ωB97M(2)//PBE0-D3(BJ) gives the gas-phase reaction TiCp(OMe)3 + NH3 → TiCp(NH2)(OMe)2 + MeOH (remark: not checked against measurements; the barrier from the reactants' complex may be much higher) an enthalpy of activation at 298 K (one step, relative to separated reactants) of 65.6 kJ/mol.